crystal & space group & theory & mean distance between the yttrium site and the 7 closest atoms [Å] \\
\hline
monoclinic GaYO₃ & C2/m & DFT (PBEsol) & 2.305 \\
YScTa2O8 & Cm & DFT (PBEsol) & 2.349 \\